4H-CSi, Ag replacing C, polytype: 4H, site: C (hexagonal), charge: +3 e
functional: GGA-PBEsol
remark: from a small supercell, whose images affect the defect strongly
smallest eigenvalue of the on-site force-constant matrix of Ag: 11.7 eV/Å²
Ag self-force constant in the principal direction of intermediate stiffness: 11.7 eV/Å²
on-site IFC of Ag (stiffest axis): 13.5 eV/Å²

bixbyite In2O3 (Ia-3), Ag on In's site, C2-symmetric In site, neutral
functional: GGA-PBEsol
smallest eigenvalue of the on-site force-constant matrix of Ag: 8.2 eV/Å²
Ag self-force constant in the principal direction of intermediate stiffness: 25.4 eV/Å²
on-site IFC of Ag (stiffest axis): 25.9 eV/Å²

Si-I, Ag substitutional, in the q = +1 charge state
functional: HSE
remark: rough, as its electronic state depends on the k-points; rough, as an atom is too loosely held to be harmonic; the force constants are rough
smallest eigenvalue of the on-site force-constant matrix of Ag: 4.8 eV/Å²
Ag self-force constant in the principal direction of intermediate stiffness: 5.4 eV/Å²
on-site IFC of Ag (stiffest axis): 9.5 eV/Å²